DFT results

At the optPBE-vdW level, monoclinic YLuW₂N₆ in C2/c (remark: doubtful: it includes the strain energy of another functional's geometry) shows a mixing energy relative to YWN₃ and LuWN₃ in the C2/c structure of 9.962 meV atom⁻¹.